First-principles data

1. the aqueous cleavage of the Ta-O bond of TaO(OH)2-OTaO(OH)2 (a cluster model of Ta2O5) by OH⁻, 6 further explicit waters, etchant at 1 mol/L, hydrolysis: ωB97M-V/C-PCM//B3LYP-D4 (remark: this method missed its lab check; the change with temperature is unreliable; the metal has fewer neighbors than in many solids, so may react far more easily than its film; the metal may hold too few waters; ωB97M-V's barriers on metals are below measured ones; forms with a further bridge, which can be much lower, were left out) lg(k/s⁻¹) per bond from Eyring theory at 80 °C and c(etchant) = 1 mol/L 2.5